Calculated properties

formula & symmetry & case & theory & remark & log₁₀ c_v for 50% N trapping at 100 °C (c_v in vacancies per host atom) & log₁₀ c_v for 50% N trapping at 400 °C (c_v in vacancies per host atom) & log₁₀ c_v for 50% N trapping at 800 °C (c_v in vacancies per host atom) \\
\hline
cobalt monosilicide (CoSi) & P2₁3, cubic & nitrogen trapped by the silicon vacancy & PBEsol on rescaled r²SCAN geometries & not checked against measurements & -27.5 & -15.3 & -9.7 \\